ordered In₀.₅Ga₀.₅S₀.₅Se₀.₅ (space group Pmn2₁), (001) plane strained biaxially by +1% by LDA (remark: doubtful: it relaxed to a cell whose proportions differ from the given one's by over 8%) => conduction-band effective mass 0.21 m0